Calculated properties

demicheleite-(Br) (bismuth sulfide bromide) (Pnma, #62), (100) biaxial strain, ε∥ = +3%, ε⊥ = 0
functional: HSE06@PBE
calculated band gap: 2.6 eV
experiment: unstrained BiSBr (Pnma): optical gap = 1.96 eV (optical absorption)

Nb2Si3C5 (R3m), -2% uniaxial strain along [0001]
functional: PBE
density of states within about 0.2 eV of the Fermi level: 0.336 states/eV per atom